Simulation summary

SiC [P63mc], interstitial Na at the single Shockley stacking fault (4,2) on (0001), 6H polytype, Zhdanov numbers counted towards the Si face, charge +1 / HSE06 on r2SCAN geometries (remark: not checked against measurements) / segregation energy (on the lowest site in or beside the fault, negative if bound, from the side of the polar fault on which the guest's energy is lower) 0.046 eV